First-principles data

SnCuO2 (space group P4mm), at p = 3 GPa
functional: PBE+D3(BJ)
calculated bandgap energy: 0.00 eV

TiWVC2 (space group R3m), +3.6% biaxial strain in the (0001) plane
functional: PET-MAD-S 1.6 (machine-learned potential)
elastic strain energy: 37.00 meV per atom
⟨σ∥⟩ (tension positive): 14.53 GPa